Calculated properties

When Co₃Ni₂Si₅ (space group #123) is calculated with PBEsol, the theoretical bandgap is 0.00 eV.
We ran HSE06 on the (101) surface of VMo2B2 (space group P4/mbm) (9.6 Å film) and found that its theoretical bandgap is 0.00 eV.
We ran optB88-vdW on Mg2YAg (space group Imm2) and found that its theoretical bandgap is 0.00 eV.
When a (100) film of InSnBi (about 9 Å thick, with Tl for the outermost In) is calculated with HSE06, the theoretical bandgap is 0.00 eV.
We ran HSE06 on MnCoPtGa (space group F-43m) and found that its theoretical bandgap is 0.00 eV.
We ran PBEsol on Pd5Ag4Zn (space group P4/mmm) and found that its theoretical bandgap is 0.00 eV.
We ran HSE06 on YZrCo₂(110) surface (space group #123) (film thickness 9.0 Å) and found that its theoretical bandgap is 0.00 eV.
When a two-dimensional structure of PtSSe (space group #8) (1 monolayer) is calculated with HSE06+D3, the theoretical bandgap is 2.33 eV.
When YB (space group Cmcm) is calculated with OFR2, the theoretical bandgap is 0.00 eV.
We ran PBEsol+SOC on La2PuB6C3 (space group R-3m) (remark: not the ground state) and found that its theoretical bandgap is 0.00 eV.
When Y₆PdBi₂ (space group #189) is calculated with r2SCAN, the theoretical bandgap is 0.00 eV.
When Mo₂CSi(112̄0) surface (space group #187) (film thickness 8.9 Å) is calculated with HSE06, the theoretical bandgap is 0.00 eV.
We ran HSE06 on IrNi₃ (space group #123) and found that its theoretical bandgap is 0.00 eV.
When Sc₃Pd₂Zn(110) surface (space group #123) (film thickness 4.7 Å) is calculated with HSE06, the theoretical bandgap is 0.00 eV.
We ran HISS on La6IrCo (space group R-3) and found that its theoretical bandgap is 0.00 eV.
When LiPF₆(001) surface (space group #225) (film thickness 14.6 Å) is calculated with PBEsol, the theoretical bandgap is 7.53 eV.
When V₅MoFe₄(110) surface (space group #123) (film thickness 4.1 Å) is calculated with PBEsol+DMFT, the theoretical bandgap is 0.00 eV.
We ran HSEsol on Ba₂CaMgCd₂P₂As₂ (space group #8) and found that its theoretical bandgap is 1.29 eV.
When the (101) surface of Mn2FeB2 (space group P4/mbm) (9.0 Å film) is calculated with HSE06, the theoretical bandgap is 0.00 eV.
When Pb₄Sn₂S₂Te₃Se (space group #38) is calculated with EV93 (remark: doubtful: the cells may differ in a second way, such as a distortion that only some of them made, so their differences needn't come from the stated change), the theoretical bandgap is 0.83 eV.
We ran HSE06 on BaPdInSn₂(100) surface (space group #107) (film thickness 9.7 Å) and found that its theoretical bandgap is 0.00 eV.
When BaLaS2F (space group P4/nmm) is calculated with HSEsol, the theoretical bandgap is 1.22 eV.
We ran r2SCAN+D3(BJ)-ATM on a two-dimensional structure of HfSn₂S₃Se₃ (space group #146) (1 monolayer) and found that its theoretical bandgap is 0.79 eV.
When CaVB₄(112̄0) surface (space group #191) (film thickness 9.1 Å) is calculated with BEEF-vdW, the theoretical bandgap is 0.00 eV.
We ran r2SCAN+rVV10 on CaMg₄Pd₂ (space group #136) and found that its theoretical bandgap is 0.00 eV.
We ran SCAN+rVV10 on NaIrS₂ (space group #164) and found that its theoretical bandgap is 1.47 eV.
When the (010) surface of Ag2TlAsS4 (space group I222) (6.8 Å film) is calculated with HISS, the theoretical bandgap is 2.89 eV.
When the (001) surface of Y2GaTe (space group Cmcm) (8.2 Å film) is calculated with HSE06, the theoretical bandgap is 0.00 eV.
We ran r2SCAN on Cd₃SSe₂(010) surface (space group #9) (film thickness 6.4 Å) and found that its theoretical bandgap is 1.91 eV.
When WVO₄ (space group #31) is calculated with MVS, the theoretical bandgap is 0.00 eV.
We ran HISS+SOC on Sc₂FeAg(110) surface (space group #123) (film thickness 8.8 Å) (remark: doubtful) and found that its theoretical bandgap is 0.00 eV.
We ran r2SCAN+D3(BJ) on a two-dimensional structure of BiSF (space group #62) (1 monolayer) and found that its theoretical bandgap is 2.41 eV.